O-vacancy–2H complex near the interface of a SiO$_{2}$ overlayer on the polar Al$_{0.25}$Ga$_{0.75}$N faces, 1.0 Å into the a-SiO$_{2}$ layer from interface 1 with the (0001) metal face of Al$_{0.25}$Ga$_{0.75}$N / HSE (remark: one site in one model; a metastable level; this method missed its lab check) / transition level above valence band of Al0.25Ga0.75N (+2/+1) 3.31 eV / transition level above valence band of Al0.25Ga0.75N (+1/0) 0.92 eV
near-interface V_N, Si$_{3}$N$_{4}$ on the polar faces of Al$_{0.25}$Ga$_{0.75}$N, within Al$_{0.25}$Ga$_{0.75}$N at 1.4 Å from interface 1, formed by Si$_{3}$N$_{4}$ and the metal-polar (0001) surface of Al$_{0.25}$Ga$_{0.75}$N / HISS (remark: one site in one model; the same calculation in HSE06 missed its lab check) / transition level above valence band of Al0.25Ga0.75N (+3/+1) 1.08 eV / transition level above valence band of Al0.25Ga0.75N (+1/0) 3.81 eV / transition level above valence band of Al0.25Ga0.75N (0/-1) 4.02 eV